With optB88-vdW//rev-vdW-DF2, we obtain for the elementary step SiH$_{4}$* → SiH$_{3}$* + H* on Si-covered Ru(0001) with 11.8 preadsorbed Si atoms per nm² (supercell area of 1.02 nm²) (remark: the same calculation in rev-vdW-DF2 missed its lab check on clean surfaces' barriers; the layer has a lower arrangement that the search missed) an energy of the transition state relative to the gas-phase reactant of 0.03 eV. Calculations on the reaction MoCp(CO)2(NO)* → Mo(CO)2(NO)* + (Cp)* on Mo(110) precovered with 11.4 H per nm² (supercell area of 1.75 nm²) with RPBE//rev-vdW-DF2 (remark: DFT didn't follow the whole path) yield an energy of the transition state relative to the gas-phase reactant of 1.88 eV.